Crystal, System, Method, Remark, Shortest bond length O-Y [Å], Longest bond length O-Y [Å], Bond length O-Zn (to the adsorbate) [Å]
hydroxylated bixbyite Y2O3(111) substrate with 3.1 × 10¹⁴ bridging OH groups/cm², "surface O atom (bonded to 3 Y, and to Zn of the adsorbate; 0.4 Å below the adsorbate-free surface's top heavy atom) beside the adsorbed product of the step O-H* + ZnEt2 → O-ZnEt* + C2H6, surface concentration Γ = 0.52 nm⁻²", r2SCAN+rVV10, the product may have lower forms, 2.29, 2.39, 2.18